{"formula": "tetragonal AgAlTe2", "sg": "I-42d", "case": "+2.25% biaxial strain in the (001) plane", "xc": "DFT-PBE", "electron effective mass [m0]": 0.10}
{"formula": "Pb3HfTi2O9", "sg": "Cmmm", "xc": "BLYP", "remark": "doubtful", "electron effective mass [m0]": 0.80}
{"formula": "GeSc4Te7", "sg": "P-3m1", "xc": "vdW-DF-cx", "electron effective mass [m0]": 0.64}
{"formula": "CsNaCl2", "sg": "R-3m", "xc": "RPBE", "electron effective mass [m0]": 0.44}
{"formula": "YLuSe2F2", "sg": "R-3m", "case": "-0.8% biaxial strain in the (0001) plane", "xc": "DFT-PBE", "electron effective mass [m0]": 0.50}
{"formula": "orthorhombic Hf2SnGeO8", "sg": "Cmmm", "case": "+1.5% biaxial strain in the (010) plane", "xc": "mBJ", "electron effective mass [m0]": 0.40}
{"formula": "tetragonal Ba3Sn2", "sg": "P43212", "case": "-0.5% uniaxial strain along [001]", "xc": "PBE+D3(BJ)", "remark": "doubtful: the k-points may have missed a band edge, or a crossing of bands", "electron effective mass [m0]": 1.33}
{"formula": "triclinic Li4TeO5", "sg": "P-1", "case": "-4.5% biaxial strain in the (010) plane", "xc": "PW91", "electron effective mass [m0]": 0.72}
{"formula": "BaAg2GeS4", "sg": "I-42m", "xc": "DFT-PBE", "electron effective mass [m0]": 0.20}
{"formula": "trigonal ordered MgS0.5Se0.5", "sg": "P3m1", "case": "at 4 GPa", "xc": "DFT-PBE", "electron effective mass [m0]": 0.24}
{"formula": "W2MoS6", "case": "2D sheet, -1% biaxial strain in its plane", "xc": "DFT-PBEsol", "remark": "doubtful", "electron effective mass [m0]": 0.73}
{"formula": "trigonal ordered HfS1.5Se0.5", "sg": "P3m1", "case": "+3% biaxial strain in the (0001) plane, other dimensions held", "xc": "DFT-PBE", "electron effective mass [m0]": 0.70}
{"formula": "monoclinic Bi5SbSe4Te5", "sg": "Cm", "xc": "r²SCAN+D4", "electron effective mass [m0]": 0.19}
{"formula": "trigonal ordered ZnS0.5Se0.5", "sg": "P3m1", "case": "+1% biaxial strain in the (0001) plane", "xc": "DFT-r2SCAN", "electron effective mass [m0]": 0.17}
{"formula": "CsO3Cl", "sg": "Pnma", "xc": "DFT-r2SCAN", "remark": "doubtful", "electron effective mass [m0]": 2.41}
{"formula": "ZrO2", "sg": "P42/nmc", "xc": "DFT (LDA)", "electron effective mass [m0]": 0.78}
{"formula": "monoclinic ordered Ge0.5Si0.5O2", "sg": "C2", "case": "+0.8% biaxial strain in the (001) plane", "xc": "DFT (LDA)", "electron effective mass [m0]": 1.06}
{"formula": "trigonal ScGaAlN3", "sg": "P3m1", "case": "+1.8% shear strain between [1-100] and [11-20]", "xc": "DFT (LDA)", "remark": "doubtful", "electron effective mass [m0]": 0.45}
{"formula": "Li4ZrS3O", "sg": "Cmc21", "case": "-0.8% uniaxial strain along [100]", "xc": "DFT-PBE", "electron effective mass [m0]": 1.80}
{"formula": "LiBiBr4", "case": "sheet, +1% biaxial strain in its plane", "xc": "DFT-PBEsol", "electron effective mass [m0]": 0.39}
{"formula": "tetragonal Pb2HfTiO6", "sg": "I4/m", "xc": "DFT-PBE", "remark": "doubtful", "electron effective mass [m0]": 0.87}
{"formula": "monoclinic GaAl5P6", "sg": "Cm", "case": "-2.4% uniaxial strain along [010]", "xc": "DFT (LDA)", "electron effective mass [m0]": 0.33}
{"formula": "beta-SnSe", "xc": "rev-vdW-DF2", "remark": "doubtful: the gap is so narrow that the bands may be inverted", "electron effective mass [m0]": 0.20}
{"formula": "orthorhombic Nb3N5", "sg": "Cmcm", "xc": "revPBE", "electron effective mass [m0]": 0.39}
{"formula": "orthorhombic ordered W0.25Mo0.75S2", "sg": "Imm2", "case": "+1.6% biaxial strain in the (010) plane", "xc": "PBE+D3(BJ)", "remark": "doubtful", "electron effective mass [m0]": 0.64}
{"formula": "tetragonal Ga2S2Te", "sg": "I41md", "xc": "DFT (LDA)", "remark": "doubtful", "electron effective mass [m0]": 0.39}
{"formula": "tetragonal ZnCr2O4", "sg": "I41/amd", "xc": "DFT-PBE", "electron effective mass [m0]": 0.93}
{"formula": "Sc2InAlN4", "sg": "C2/m", "case": "+4.5% shear strain between [100] and [010]", "xc": "DFT-PBE", "electron effective mass [m0]": 0.63}
{"formula": "rhombohedral LaYAl2O6", "sg": "R32", "xc": "DFT-PBEsol", "electron effective mass [m0]": 1.30}
{"formula": "CuGaAsCl", "sg": "I212121", "case": "-2.4% biaxial strain in the (100) plane, other dimensions held", "xc": "DFT-PBE", "electron effective mass [m0]": 0.09}
{"formula": "tetragonal Ba2AlTaO6", "sg": "P4/mmm", "xc": "MS2", "remark": "doubtful", "electron effective mass [m0]": 0.43}
{"formula": "tetragonal Ba2ZrSnO6", "sg": "P4/mmm", "xc": "DFT-PBEsol", "electron effective mass [m0]": 0.31}